First-principles data

With PBE0, we obtain for the S-Y pair (S_O–Y_Hf) in monoclinic HfO2 [P21/c] (remark: the host may rearrange around S_O–Y_Hf(+5); S_O–Y_Hf(+5) may not be converged; the host may rearrange around S_O(+6); S_O(+6) may not be converged; a level of S_O–Y_Hf may be missing) a binding energy E_b for S_O^{6+} + Y_Hf^{-} → (S_O-Y_Hf)^{5+} (positive means attraction) of 1.77 eV.